LiB6C (space group Amm2), Mg substituting for Li, 1 in 8 by DFT (LDA) (remark: doubtful) -> total spin magnetic moment of the cell 0.000 μ_B, highest spin magnetic moment among all atomic sites 0.000 μ_B
VSn₃S₄Te₄ (space group P3m1), As-for-S substitution (As_S) (site 4 of 4), substituted fraction x = 1/12 by rVV10 -> a 3.841 Å, c 25.20 Å, average of the 3 shortest interatomic distances from the doping site 2.775 Å, relative change in volume per atom -0.696 %